HSE06 predicts that neutral V_Zr (3-fold site) in hexagonal Zr3C2S (P63/mmc, hexagonal) (48-atom cell, from the pure elements) (remark: doubtful: it includes the strain energy of another functional's geometry) has an E_f of 5.07 eV.
r²SCAN gives neutral Al_i in rhombohedral GaAlS3 (R32, rhombohedral) (70-atom cell, from the pure elements) an E_f of 1.63 eV.
GGA-PBEsol gives neutral V_Ti in tetragonal ScZrTi2P2 (I4mm, tetragonal) (30-atom cell, from the pure elements) an E_f of 1.47 eV.
HSE06 predicts that a neutral Al vacancy (site 2 of 5) in InAl7N8 (Cm) (32-atom cell, from the pure elements) has an E_f of 9.27 eV.
r2SCAN+SOC gives neutral V_Si (site 2 of 2) in orthorhombic Ba2ZnSi3 (Fmmm, orthorhombic) (24-atom cell, from the pure elements) an E_f of 1.97 eV.
r²SCAN predicts that a neutral N interstitial in PtNi6Ge (P-6m2) (24-atom cell, from the pure elements) has an E_f of 0.40 eV.
PET-OMAD-S+D3(BJ) (machine-learned potential) predicts that a neutral Al vacancy in In3AlP2As2 (C2) (32-atom cell, from the pure elements) has an E_f of 3.88 eV.
r2SCAN+rVV10 gives neutral V_Ba (site 1 of 3) in rhombohedral LiBa5Nb4O15 (R-3m, rhombohedral) (25-atom cell, from the pure elements) an E_f of 7.33 eV.
MS-B86bl predicts that a neutral Sn vacancy in WSn3S4Se4 (R3m) (48-atom cell, from the pure elements) (remark: doubtful: it includes the strain energy of another functional's geometry) has an E_f of 2.07 eV.
HSE06 gives neutral Te_i in trigonal Pd2SbTe3 (P-3, trigonal) (36-atom cell, from the pure elements) (remark: doubtful: it includes the strain energy of another functional's geometry) an E_f of 1.60 eV.
r2SCAN+SOC predicts that a neutral P vacancy (site 2 of 4) in TaNb5P6 (C2) (36-atom cell, from the pure elements) (remark: doubtful: it includes the strain energy of another functional's geometry) has an E_f of 4.26 eV.
r²SCAN predicts that neutral V_B in tetragonal W3B2 (P4/mbm, tetragonal) (30-atom cell, W-rich) has an E_f of 0.32 eV.
GGA-PBEsol gives neutral V_Ca in cubic CaLaPdCu (F-43m, cubic) (32-atom cell, from the pure elements) (remark: doubtful) an E_f of 2.01 eV.
GGA-PBEsol predicts that neutral V_Sc (4-fold site) in tetragonal Sc6RuCo (I4/mmm, tetragonal) (32-atom cell, from the pure elements) has an E_f of 2.44 eV.
rev-vdW-DF2 gives a neutral Se vacancy (site 3 of 6) in TaW3S2Se6 (Pm) (24-atom cell, from the pure elements) an E_f of 2.63 eV.
optB88-vdW predicts that a neutral Si vacancy (site 4 of 7) in GeSi7C7Sn (Cm) (48-atom cell, from the pure elements) (remark: doubtful: it includes the strain energy of another functional's geometry) has an E_f of 0.72 eV.
GGA-PBEsol gives neutral V_Ti (site 4 of 5) in tetragonal Ti12PtIn3 (P4/mmm, tetragonal) (32-atom cell, from the pure elements) an E_f of 1.72 eV.
PET-OMat-S (machine-learned potential) predicts that neutral H_i in orthorhombic Fe5Ga3 (Cmmm, orthorhombic) (32-atom cell, Fe-rich) has an E_f of 0.27 eV.
r²SCAN predicts that neutral V_O (site 4 of 4) in monoclinic LiYW2O8 (lithium yttrium tungstate) (P2/c, monoclinic) (48-atom cell, from the pure elements) has an E_f of 5.32 eV.
PET-OMat-S (machine-learned potential) predicts that neutral V_Al (site 1 of 3) in tetragonal Sr2Zn3Al4Si (P-4m2, tetragonal) (30-atom cell, from the pure elements) has an E_f of 1.30 eV.
BLYP predicts that a neutral Al vacancy (site 2 of 5) in Sc2InAl5N8 (Pm) (32-atom cell, from the pure elements) (remark: doubtful: it includes the strain energy of another functional's geometry) has an E_f of 8.68 eV.
r²SCAN predicts that neutral V_Si in tetragonal TiNbSi2As2 (P4mm, tetragonal) (24-atom cell, from the pure elements) has an E_f of 2.08 eV.
r²SCAN predicts that neutral V_Au in tetragonal BaAu2AgGa (I-4m2, tetragonal) (25-atom cell, from the pure elements) has an E_f of 0.67 eV.
WC gives neutral Pd_i in monoclinic Ba6PdAg5 (C2/m, monoclinic) (36-atom cell, from the pure elements) (remark: doubtful: it includes the strain energy of another functional's geometry) an E_f of -0.76 eV.